{"compound": "baddeleyite-type hafnium oxide", "system": "Al at the Hf position next to N at the O position (AlHf–NO), charge +1, spin 1/2, on the O site with 3 Hf at a mean 2.08 Å, about C1 symmetry, nucleus: Al with 4 O at 1.86 to 1.89 Å and 1 N at 1.88 Å, part of the defect, 1.88 Å from the atom with the most spin", "method": "r2SCAN on HSE06 geometries", "remark": "this charge is never the stable one", "e²qQ/h of ²⁷Al [MHz]": -10.4, "N↑ − N↓ in the atom's Voronoi cell [electrons]": -0.003}
{"compound": "diamond cubic silicon", "space_group": "Fd-3m", "system": "Li in an interstitial position (Li_i), N_defect = 1e20 cm^-3, charge state +1, free-carrier scattering omitted", "method": "r2SCAN + T-matrix and Boltzmann transport", "remark": "this method missed its lab check on dopants that give free carriers", "drop in κ_lat at T = 300 K [%]": 16, "increase in thermal resistivity at 300 K [m K/kW]": 1.2}
{"compound": "alpha-quartz germanium dioxide", "system": "Cr at the Ge position (CrGe), chemical potentials referenced to the elemental phases", "method": "rev-vdW-DF2 with HSE06 band edges", "remark": "not checked against measurements", "formation energy (E_F = E_g/2) [eV]": -0.59, "equilibrium charge state for a mid-gap Fermi level [e]": 1}
{"compound": "gas-phase dissociative ionization e⁻ + IrCp(C2H4)(CO) → Ir(C2H4)(CO) + Cp⁺ + 2 e⁻", "method": "PBE0-D3(BJ)//ωB97X-D3(BJ)", "remark": "not checked against measurements", "E_th (thermochemical, 0 K) [eV]": 12.41}
{"compound": "bare Cu(111) surface", "system": "reaction [C5H4N]* + Hf(MeCp)2Me(OMe) → Me* + [C5H4N]Hf(MeCp)2(OMe)* (Hf(MeCp)2Me(OMe) = methoxo(methyl)bis(methylcyclopentadienyl)hafnium) at a full inhibitor layer of pyridine (bound by pyridine → C5H4N* + ½ H2; 4.7 per nm²), less one molecule per cell,, in-plane cell area 1.48 nm², pressure of the gas 10 Pa", "method": "transition-state theory on optB88-vdW//r2SCAN+rVV10", "remark": "not checked against measurements; from a constrained structure, not a true saddle; the final products' energy is unknown; with estimated vibrations", "lg(r_net / s⁻¹) per site, competing pathways excluded, T = 150 °C": -19.3, "lg(r_net / s⁻¹) per site, competing pathways excluded, T = 250 °C": -16.0, "lg(r_net / s⁻¹) per site, competing pathways excluded, T = 350 °C": -13.8}
{"compound": "reaction MoCpN* → Mo(Cp)* + N* on Mo/N-terminated β-Mo2N(001)", "method": "rev-vdW-DF2", "remark": "this method puts whole depositions too far uphill", "reaction energy at infinite separation of the adsorbed species [eV]": 0.10}
{"compound": "gaseous PbH2", "system": "name: lead dihydride", "method": "binary-encounter-Bethe (BEB) theory on Hartree-Fock orbitals with an ωB97M-V threshold", "remark": "not checked against measurements; too low, as an outer core shell is left out", "maximum total electron ionization cross section σ_max [Å²]": 5.87, "electron energy at the ionization cross section maximum [eV]": 47}
{"compound": "gas-phase dissociative ionization e⁻ + Hf(NMe2)2(OH) → Hf(NMe2)(OH)⁺ + NMe2 + 2 e⁻", "method": "B2GP-PLYP-D3(BJ)//ωB97X-D3(BJ)", "remark": "not checked against measurements", "E_th (thermochemical, 0 K) [eV]": 9.80}